Calculated properties

TiWGeSi3 (C2) / DFT (PBEsol) / calculated Eg 0.00 eV
TiNbCo10 (C2/m) / r2SCAN+rVV10 (remark: doubtful: it includes the strain energy of another functional's geometry) / mixing energy relative to TiCo5 and NbCo5 in the Cmmm structure 0.348 meV per atom
ordered Hf0.5Ti0.5Al (P4/mmm) / r2SCAN+SOC / calculated Eg 0.00 eV
SnGeSi4 (I-4m2), -2.25% biaxial strain in the (001) plane / DFT (PBEsol) / mean atomic volume 21.9 Å^3/atom